DFT results

compound	symmetry	case	functional	remark	result
ScAl<sub>3</sub>N<sub>4</sub>	Pm-3m	-	PBEsol	-	highest Gamma-point phonon wavenumber of the calculated cell 701.5 1/cm; ΔE<sub>mix</sub> vs. Fm-3m ScN and Fm-3m AlN 159.7 meV/atom
LiNbO2	P63/mmc	Ti substituting for Nb, 12.5% Ti	r²SCAN	-	length of lattice vector a 2.903 angstrom; unit cell dimension c 10.35 angstrom; mean distance between the dopant and its 6 nearest neighbours 2.096 angstrom; ΔV/V (per-atom volumes) -0.634 %
beta-HfNI	-	Zr dopant on a Hf site, sublattice concentration 1/8	BLYP	doubtful: it includes the strain energy of another functional's geometry	ΔE<sub>sub</sub> -0.06 eV
LuNi<sub>2</sub>B<sub>2</sub>C	Fmmm	-	PET-OMat-S (machine-learned potential)	-	V/N 10.5 Å^3/atom
(11-20)-oriented HgZnS<sub>2</sub> surface	P3m1	3.9-Å-thick slab	PBE	-	electron affinity χ 3.75 eV
(110)-oriented LaSO surface	Cmce	13.4-Å-thick slab	r²SCAN	-	electron affinity χ 1.60 eV
ZrWN2	P3	neutral W vacancy (site 3 of 3), 36-atom cell, from the pure elements	MACE-MPA-0 (machine-learned potential)	-	energy of formation 1.59 eV
(110)-oriented TiGeSi surface	F222	6.4-Å-thick slab	PET-MAD-S 1.6 (machine-learned potential)	-	specific surface energy 1.62 J/m²
Ge2Sb2Te5	Cm	neutral Te vacancy (site 3 of 5), 36-atom cell, from the pure elements	MACE-MPA-0 (machine-learned potential)	-	energy of formation 1.02 eV
Ni<sub>2</sub>P	P31m	neutral Ni vacancy (11-fold site), supercell of 27 atoms	LDA	-	electronic DOS in a window of about ±0.4 eV centered on the Fermi energy 0.551 states/eV per atom
Os	P63/mmc	Al substituting for Os, 1 in 36	PBEsol	-	length of lattice vector a 2.727 angstrom; unit cell dimension c 4.321 angstrom; mean distance between the dopant and its 12 nearest neighbours 2.725 angstrom; ΔV/V (per-atom volumes) 0.099 %
AuCuSnBi	P3m1	neutral Sn on the Cu site, 36-atom supercell, elemental reference states	PBE	-	energy of formation 0.75 eV